Simulation summary

The basal 90° Shockley partial in GaN (space group P63mc) (Burgers vector 1/3⟨1-100⟩, line along ⟨11-20⟩, glide plane (0001), lowest core structure found, dipole array with cores 15 Å apart) was studied in HSE06 on r2SCAN geometries (remark: this method missed its lab check), where its energy of the highest occupied state above the bulk valence band maximum, taken over both cores, for a bulk band gap of 3.21 eV equals 0.83 eV and its LUMO energy above the bulk valence-band edge, both cores considered, with a bulk bandgap of 3.21 eV equals 2.78 eV.